[LC-ωPBE-D3(BJ)/SMD//B3LYP-D4 with no outer waters] aqueous conversion of [NiF4(H2O)2]⁻ (octahedral, doublet) to [NiF4(H2O)]⁻ (square pyramidal, doublet), balanced with H2O(l) (remark: not checked against measurements): ΔG⦵ at 25 °C = 6.4 kJ mol⁻¹
[PBE0-D3(BJ)/SMD//B3LYP-D4 with no outer waters] aqueous conversion of [Pt(C2H6NO)(OH)3(H2O)] (octahedral, singlet, ligand bound by 1 alcohol O and 1 amine N) to [Pt(C2H7NO)(OH)4] (octahedral, singlet, ligand bound by 1 alcohol OH and 1 amine N, protonated at coordinated alcohol O), balanced by liquid water; ligand, in any protonation state: ethanolamine (remark: not checked against measurements): ΔG⦵ at 25 °C = 10.4 kJ mol⁻¹